| crystal | symmetry | case | functional | result |
|---|---|---|---|---|
| La₃NiCu₃ | C2/m, No. 12 | - | PET-OMat-S (machine-learned potential) | E_form -0.23 eV per atom |
| Rb2TeSe2 | Cmc21 | (110) surface, 19.0 Å film | N12-SX | ionization potential 4.28 eV |
| W₆Ag (110) surface | C2/m, No. 12 | 8.1 Å film | HSE06 | electron work function 3.95 eV |
| Ti₅TaAl₆ | Cmmm, No. 65 | neutral Vac_Ti defect (next to 8 Al and 4 Ti), 36-atom cell, from the pure elements | PBEsol | formation energy 2.07 eV |
| TaNb₂MoGe₈ | Pm, No. 6 | Ga_Ge defect (site 1 of 8), 1 in 16 | LDA | density of electronic states g(E) within roughly 0.4 eV on either side of the Fermi level 0.537 states/eV per atom |
| YScTa2O8 | P2 | - | SevenNet-0 (machine-learned potential) | cell volume per atom 12.6 Å³/atom |
| PdNi₂Si₂ | P4/mbm, No. 127 | neutral Vac_Ni defect, 30-atom cell | r2SCAN | density of electronic states g(E) within roughly 0.4 eV on either side of the Fermi level 0.181 states/eV per atom |
| AlIn3Ga2Te6 | Cm | - | LDA | cell volume per atom 26.5 Å³/atom |
| Pb3SnSe4 | I4/mmm | (100) surface, 12.1 Å film | HSE06 | theoretical band gap 1.23 eV |
| WPt8 | I4/mmm | (001) surface, 7.8 Å film | PET-OMAD-S (machine-learned potential) | surface energy per unit area 2.41 J m-2 |
| lithium aluminum disulfide | I-42d, No. 122 | - | PBEsol | arithmetic mean of the Voigt and Reuss shear moduli 20.65 GPa; Young's modulus E in the Hill approximation 54.25 GPa; elastic tensor component C11 68.77 GPa; elastic tensor component C12 32.04 GPa; elastic tensor component C13 43.22 GPa; elastic tensor component C33 61.69 GPa |
| magnesium ditelluride (010) surface | Pnnm, No. 58 | 10.6 Å film | r2SCAN | ionization potential 4.95 eV |
| Hf₂WTiO₈ (100) surface | Cmm2, No. 35 | 10.0 Å film | r2SCAN | average nearest-neighbor distance 1.945 Å; slab thickness d between the centres of the outermost atoms 9.355 Å; minimum distance between any two atoms 1.770 Å |
| YNi₄GaAl₂ (10-10) surface | R-3m, No. 166 | 5.8 Å film | HSE06 | electron work function 3.93 eV |
| InB₄N₄P | R3m, No. 160 | - | PBEsol | density of electronic states g(E) within roughly 0.4 eV on either side of the Fermi level 0.148 states/eV per atom; arithmetic mean of the Voigt and Reuss shear moduli 111.3 GPa; Young's modulus E in the Hill approximation 286.3 GPa; elastic tensor component C11 331.8 GPa; elastic tensor component C12 133.3 GPa; elastic tensor component C13 166.9 GPa |
| In₂GeS (110) surface | I-42d, No. 122 | 4.2 Å film | TASK | ionization potential 5.17 eV |
| YScSb2 | P-3m1 | - | r2SCAN | lattice parameter a 4.256 Å; lattice parameter c 7.227 Å |
| ordered MoTe₀.₂₅S₁.₇₅ | R3m, No. 160 | - | rev-vdW-DF2 | E_form -0.93 eV per atom |
| V₄CrIr₅ (110) surface | P4/mmm, No. 123 | 7.6 Å film | r2SCAN | theoretical band gap 0.00 eV |
| YRuGa | P-6m2, No. 187 | neutral Vac_Y defect, 36-atom cell, from the pure elements | r2SCAN | formation energy 3.88 eV |
| ZrSb (010) surface | Cmcm, No. 63 | 15.6 Å film | r2SCAN | electron work function 4.56 eV |
| ZrNbCN | P3m1, No. 156 | - | PET-OMat-S (machine-learned potential) | elastic tensor component C44 91.13 GPa; Poisson's ratio (Voigt–Reuss–Hill average) 0.278 |
| Ti₂TaSn | P4₂/mmc, No. 131 | neutral Ti_Ta defect, 32-atom cell, from the pure elements | r2SCAN | formation energy -0.50 eV |
| akimotoite (magnesium metasilicate) | - | Ga_Si defect, 1 in 8 | r²SCAN+D3(BJ)-ATM | total spin magnetic moment of the cell 1 μB; largest single-site spin moment (m_max) 0.099 μB |